Q: What does LDA give for a 5-layer stack of MoS2 in AbA BaB AbA BaB AbA stacking (sites lettered from the bottom, anions in capitals) (remark: not checked against measurements; the LDA lacks long-range dispersion)?
A: The interlayer binding energy (per interface) is 12.86 meV/Å².